We ran ωB97X-D3(BJ) on gaseous CrO2 (name: chromium dioxide) and found that its zero-point energy is 0.148 eV.
We ran ωB97X-D3(BJ) on gaseous Ru(chd)(CO)2⁻ (doublet, anion of: dicarbonyl(1,3-cyclohexadiene)ruthenium) and found that its zero-point energy is 3.830 eV.
We ran ωB97X-D3(BJ) on gaseous BH2(NEt2) (name: (diethylamino)borane) and found that its zero-point energy is 4.433 eV.
When gaseous SiHFBr2⁻ (doublet, anion of: dibromofluorosilane) is calculated with ωB97X-D3(BJ), the zero-point energy is 0.341 eV, the lowest harmonic wavenumber is 102 cm-1 and the highest harmonic wavenumber is 2159 cm-1.
We ran ωB97X-D3(BJ) on gaseous Hf(OMe)4(CO)⁻ (doublet, anion of: carbonyltetramethoxohafnium) and found that its zero-point energy is 4.649 eV.
When gaseous (CF3)2C=CH2⁻ (doublet, anion of: hexafluoroisobutene) is calculated with ωB97X-D3(BJ), the zero-point energy is 1.544 eV.
We ran ωB97X-D3(BJ) on gaseous MoBr⁺ (quintet, cation of: molybdenum monobromide) and found that its zero-point energy is 0.021 eV and its harmonic wavenumber is 338 cm-1.
We ran ωB97X-D3(BJ) on gaseous GeHBr3⁻ (doublet, anion of: tribromogermane) and found that its zero-point energy is 0.264 eV, its lowest harmonic wavenumber is 30 cm-1 and its highest harmonic wavenumber is 2054 cm-1.
We ran ωB97X-D3(BJ) on gaseous GeHFCl2⁻ (doublet, anion of: dichlorofluorogermane) and found that its zero-point energy is 0.309 eV, its lowest harmonic wavenumber is 91 cm-1 and its highest harmonic wavenumber is 2020 cm-1.
We ran ωB97X-D3(BJ) on gaseous HCOCl (name: formyl chloride) and found that its zero-point energy is 0.528 eV.
We ran ωB97X-D3(BJ) on gaseous IrH2F2⁻ (singlet, anion of: difluorodihydridoiridium) and found that its zero-point energy is 0.452 eV, its lowest harmonic wavenumber is 127 cm-1 and its highest harmonic wavenumber is 2449 cm-1.
When gaseous Sn(iPr)(NMe2)3 (name: tris(dimethylamido)(isopropyl)tin) is calculated with ωB97X-D3(BJ), the zero-point energy is 9.265 eV.
We ran ωB97X-D3(BJ) on gaseous ZrF(NH2)⁻ (doublet, anion of: amidofluorozirconium) and found that its zero-point energy is 0.664 eV, its lowest harmonic wavenumber is 96 cm-1 and its highest harmonic wavenumber is 3653 cm-1.
We ran ωB97X-D3(BJ) on gaseous SeO2(OH)2⁺ (doublet, cation of: dihydroxodioxoselenium) and found that its zero-point energy is 0.924 eV, its lowest harmonic wavenumber is 131 cm-1 and its highest harmonic wavenumber is 3686 cm-1.
We ran ωB97X-D3(BJ) on gaseous ReOF4⁻ (singlet, anion of: tetrafluorooxorhenium) and found that its zero-point energy is 0.314 eV, its lowest harmonic wavenumber is 62 cm-1 and its highest harmonic wavenumber is 1102 cm-1.
We ran ωB97X-D3(BJ) on gaseous Te(vinyl)Cl⁺ (doublet, cation of: chloro(vinyl)tellurium) and found that its zero-point energy is 1.184 eV, its lowest harmonic wavenumber is 127 cm-1 and its highest harmonic wavenumber is 3270 cm-1.